1. BiO₅SrV (space group P1̄, triclinic): r2SCAN formation energy -2.5 eV/atom
2. Y2FeCuC (space group P4/mmm): r2SCAN formation energy -0.3 eV/atom